DFT results

Calculations on an arsenic atom occupying a lead lattice site (As$_\text{Pb}$) in TaPbS$_2$ (P6$_3$/mmc) (1 in every 8 substituted) with PBEsol (remark: doubtful: the cells may differ in a second way, such as a distortion that only some of them made, so their differences needn't come from the stated change) yield an average of the 2 shortest interatomic distances from the doping site of 2.770 Å.